tantalum pentoxide (Ta2O5) [C2] by r2SCANh (remark: without LO-TO splitting) -> top zone-centre optical mode 792 1/cm
Bi2 Cl3 In3 S12 Sb4 [C2/m] by r2SCAN+rVV10 (remark: without LO-TO splitting) -> top zone-centre optical mode 308 1/cm
barium hexafluoroantimonate (BaSb2F12) [P-1] by r2SCAN+rVV10 (remark: without LO-TO splitting) -> top zone-centre optical mode 710 1/cm
Be4 C5 N10 Zn1 [C2] by r2SCANh (remark: without LO-TO splitting) -> top zone-centre optical mode 2237 1/cm
Al10 Li5 N20 Nb3 V2 [P21] by r²SCAN (remark: without LO-TO splitting) -> top zone-centre optical mode 923 1/cm
Nb6 O11 V3 [P-3m1] by r2SCAN+U (remark: without LO-TO splitting) -> top zone-centre optical mode 652 1/cm
Be1 C1 N2 [I-42d] by r2SCANh (remark: without LO-TO splitting) -> top zone-centre optical mode 2184 1/cm
F7 Ge1 Ho1 [P21/c] by r2SCAN0 (remark: without LO-TO splitting) -> top zone-centre optical mode 724 1/cm
Cu1 O4 Ti1 Zn1 [Imma] by r²SCAN (remark: without LO-TO splitting) -> top zone-centre optical mode 694 1/cm
La2 O12 Pb1 Ti4 [I4/mmm] by HSE (remark: without LO-TO splitting) -> top zone-centre optical mode 827 1/cm
Cd2 Ge1 S1 Se1 Sn2 Te3 [P3m1] by r2SCANh (remark: without LO-TO splitting) -> top zone-centre optical mode 252 1/cm
Ta9VO25 [I-4] by r2SCAN+U (remark: without LO-TO splitting) -> top zone-centre optical mode 1030 1/cm